Computed values

We ran PET-MAD-S 1.6+D3(BJ) (machine-learned potential) on the (11-20) In2GaSbAs2 surface (P3m1, #156) (6.6 Å thick film) and found that its surface energy σ is 0.7 J/m².
We ran PET-OMat-S+D3(BJ) (machine-learned potential) on the neutral point defect Va(B) (site 2 of 3) in GaAl2B3N6 (Cm, #8) (36-atom supercell, elemental reference states) and found that its ΔE_f is 6.4 eV.